Computed values

[r²SCAN+rVV10//rev-vdW-DF2] BH2OH adsorbed on the Mo(321) surface (remark: the same calculation in rev-vdW-DF2 missed its lab check): adsorption energy E_ads (negative = bound) = -2.35 eV, energy of formation from BH3(g), H2O(g) and H2(g) = -3.76 eV
[r²SCAN+rVV10] (Zn, Zr)-codoped w-AlN with Zn on 16.7% and Zr on 16.7% of cation sites, (0001) film, equibiaxial strain +1%, one SQS realization, cell contents Al32Zn8Zr8N48: density ρ = 4.201 g/cm3, effective polar-mode frequency perpendicular to the c-axis = 571 cm⁻¹, effective polar phonon frequency along c = 454 cm⁻¹
[RPBE//rev-vdW-DF2] elementary step CH3CH2CH2* + * → CH3CH2CH* + H* on RuAl(100) with Al termination (remark: not checked against measurements): energy change of the surface reaction, each species adsorbed on its own = 0.87 eV
[r²SCAN] wurtzite Al0.67Sc0.33N containing 16.7 at.% gallium relative to total cations, Al24Sc16Ga8N48 SQS (one configuration), (0001) film strained biaxially by -3%, homogeneous +P to -P or reverse switching through the layered hexagonal structure: half of the polarisation reversal 2P_s along the c-axis = 130.2 μC/cm²
[DD-r²SCAN] monoclinic IGZO (InGaZnO4) [P2/m], defect pair of a hafnium substitutional on indium and an oxygen vacancy defect, ordered cations, In-site coordination 6 O (2.19 Å mean) and O-site coordination 3 In + 1 Zn (2.12 Å mean), magnetic moment 1 μB at charge +2 and 0 μB at charge +1, metastable structure in charge state +2 (remark: one charge is never the lowest (negative U); the pair isn't bound at some charges; one vibration describes it poorly; such barriers missed their lab check, and real ones can be far lower): Marcus-theory energy barrier to electron capture, initial charge +2 = 0.00 eV, hole capture barrier E_b (classical, CCD, initial charge state q = +1) = 0.65 eV, Marcus barrier for valence-band hole capture by the +1 charge state = 0.60 eV
[r²SCAN+rVV10] pristine Cu(111), full inhibitor layer of ethanol (bound by EtOH → C2H5O* + ½ H2), 1.48 nm² periodic slab, molecular surface concentration 4.7 nm⁻²: largest pinhole diameter after desorption of the least strongly bound molecule = 2.9 angstrom, van der Waals surface coverage = 0.85, diameter of the largest opening between the molecules = 1.5 angstrom, mean height of the topmost atoms of the molecules above the surface = 4.3 angstrom
[transition-state theory on rev-vdW-DF2//r²SCAN+rVV10] otherwise clean Si0.25Ge0.75(001)-2×1, strained to the lattice of Si (−3.0%), reaction Cl* + H* → HCl(g) (recombinative desorption) at the two atoms of one dimer (Si-Cl and Si-H), 2.36 nm² cell (remark: r2SCAN+rVV10 missed its lab check on barriers; one random arrangement of the alloy; the products lie above the transition state; the saddle may be that of another motion): lg(k/s⁻¹) at 300 °C = -5.2, lg(k/s⁻¹) at 400 °C = -2.2, lg(k/s⁻¹) at 500 °C = 0.0
[ωB97M(2)//PBE0-D3(BJ)] gas-phase reaction SiH(OMe)3 → SiH(OMe)2 + OMe (remark: not checked against measurements): BDE at 298 K = 510.3 kJ/mol
[r²SCAN-D4/SMD//B3LYP-D4] Si–Si bond breaking by HF attack on SiHF2-SiH3 in water (cluster model for Si), associative attack at 1 molar etchant, with 3 more water molecules included explicitly (remark: this method missed its lab check; the change with temperature is unreliable): log₁₀(k_TST/s⁻¹) per bond (80 °C, [etchant] = 1 M) = 1.5
[transition-state theory with Eckart tunneling on PW6B95-D3(BJ)//ωB97X-D3(BJ)] gas-phase abstraction reaction of SiH2Cl2 with CH3 to give SiH2Cl and CH3Cl: decadic logarithm of the reaction rate constant in cm³ per molecule per second at 100 °C in the high-pressure limit = -29.1, decadic logarithm of the reaction rate constant in cm³ per molecule per second at 200 °C in the high-pressure limit = -25.4, decadic logarithm of the reaction rate constant in cm³ per molecule per second at 300 °C in the high-pressure limit = -23.0, decadic logarithm of the reaction rate constant in cm³ per molecule per second at 400 °C in the high-pressure limit = -21.3
[ωB97M-V//ωB97X-D3(BJ)] the gas-phase dissociation OPh → Ph + O, parent molecule: phenoxyl radical (remark: not checked against measurements): bond dissociation energy D_0 = 5.50 eV
[ωB97M-V//ωB97X-D3(BJ)] the gas-phase dissociation Rh(PF3)⁻ → Rh + PF3⁻ (remark: not checked against measurements; unsure, as CCSD(T) disagrees; a ground state's spin is unsure; an atom's spin-orbit lowering may be too small): ΔE of dissociation at 0 K = 3.75 eV
[r²SCAN] wurtzite AlN [P63mc], Hf on Al's site next to a vacancy of Al, in its lowest form at each charge (remark: not checked against measurements): relaxation volume of the defect with charge -1, electron chemical potential at the VBM = 9.3 Å^3, relaxation volume at charge -1, Fermi level at the bottom of the conduction band = 2.6 Å^3, sensitivity of the defect formation energy to biaxial tensile strain in the (001) plane, charge state -1, electron chemical potential at the VBM = -461 meV/%, strain sensitivity of the defect formation energy under [100] uniaxial tensile stress, signed minimum over orientations (q = -1, Fermi level at VBM) = -173 meV/%, maximum strain derivative of the defect formation energy over orientations, uniaxial tension along [100], charge state -1, Fermi level at the VBM = -159 meV/%
[PBEsol on r²SCAN geometries] cubic cobalt disilicide (CoSi2) [Fm-3m], Ta_{i} migration (remark: not checked against measurements): 3D migration barrier = 2.85 eV, dissolution energy of Ta at the rate-limiting saddle point (reference: bulk tantalum) = 3.12 eV
[ωB97M-V//r²SCAN+rVV10] EtOH adsorbed on chlorinated rutile TiO2(110), with 2.6 terminal Cl and 2.6 bridging Cl per nm², coverage 0.87 per nm², intact (remark: not checked against measurements; depends on the slab's thickness): adsorption energy (negative if bound) = -1.66 eV
[ωB97M-V//ωB97X-D3(BJ)] loss of F⁻ from IrF(NH2) on gas-phase electron attachment to leave neutral Ir(NH2) (remark: not checked against measurements; a ground state's spin is unsure): thermochemical threshold at 0 K = 1.35 eV